DFT results

[HSE06] RbScGeCl6 in P312, No. 149, -2.25% equibiaxial strain in (10-10): theoretical band gap Eg = 4.41 eV